tetragonal Ga₅N₃As₂ in I4/mmm by rSCAN (remark: doubtful: it includes the strain energy of another functional's geometry) -> formation energy 0.3 eV/atom
cubic KPN₂ in Fd3̄m by r2SCAN (remark: doubtful: two programs disagree under PBEsol) -> formation energy -0.7 eV/atom
triclinic C₁₂H₂₄N₂Se₂ in P1̄ by r2SCAN+D3(BJ)-ATM+SOC -> formation energy -0.2 eV/atom
tetragonal CsRbVF₂Br₄ in I4̄m2 by PBEsol -> formation energy -1.9 eV/atom
Cd2Zn3Te5 in I-4m2 by PET-OMat-S (machine-learned potential) -> formation energy -0.5 eV/atom
orthorhombic TiHf₂NbO₈ in C222 by r2SCAN+D3(BJ) (remark: doubtful: it includes the strain energy of another functional's geometry) -> formation energy -3.4 eV/atom
orthorhombic La₂GaTe in Cmcm by PBEsol -> formation energy -1.1 eV/atom
rhombohedral Au₃Ga in R3 by r2SCAN (remark: doubtful: it includes the strain energy of another functional's geometry) -> formation energy -0.1 eV/atom
cubic HfAuNi₄ in F4̄3m by PBEsol -> formation energy -0.5 eV/atom
tetragonal Ru₂Co₈In₅Ga in I4/mmm by mBEEF (remark: doubtful: it includes the strain energy of another functional's geometry) -> formation energy 0.1 eV/atom
tetragonal lithium zinc germanate (Li₂ZnGeO₄) in I4̄2m by PBEsol -> formation energy -1.9 eV/atom
orthorhombic La₂FeRhGe₄ in Amm2 by MACE-MPA-0 (machine-learned potential) -> formation energy -0.7 eV/atom